Simulation summary

Q: What does r2SCAN+SOC give for Bi₃S₄ (R3̄m)?
A: The density of states within about 0.4 eV of the Fermi energy is 0.305 states/eV per atom.

Q: What does v2-sregTM give for BaSnCuSe₃ (P2₁/m)?
A: The density of states within about 0.4 eV of the Fermi energy is 0.447 states/eV per atom.

Q: What does rVV10 give for a neutral S-on-Sn antisite (next to 2 S and 4 Se) in ZrSn2SSe5 (Cm) (27-atom cell)?
A: The density of states within about 0.4 eV of the Fermi energy is 0.232 states/eV per atom.

Task: estimate the r²SCAN result for Pt(Pd) (4-fold site) in Pd₃Te₄ (I4₁/amd) (1/12 substitution).
Answer: density of states within about 0.4 eV of the Fermi energy 0.530 states/eV per atom